According to DFT-r2SCAN, a platinum interstitial defect (Pt_i) in m-ZrO2 has a Bader charge on Pt for defect charge state q = +3 of 1.03 e, a Bader charge on Pt for defect charge state q = +2 of 0.75 e and a Bader charge on Pt for defect charge state q = 0 of -0.04 e.